YRhGeH (P4/nmm, tetragonal) by isotropic Eliashberg theory in PBEsol -> isotropic Migdal–Eliashberg critical temperature 0.8 K
La2Te (I4/mmm, tetragonal) by isotropic Eliashberg theory in PBEsol -> isotropic Migdal–Eliashberg critical temperature 2.0 K
LiAg2Ge (Fm-3m) by isotropic Eliashberg theory in PBEsol -> isotropic Migdal–Eliashberg critical temperature 0.3 K
Th2Al (I4/mcm) by isotropic Eliashberg theory in PBEsol -> isotropic Migdal–Eliashberg critical temperature 1.2 K [expt.: superconducting temperature = 0.1 K (C16 (Al2Cu type))]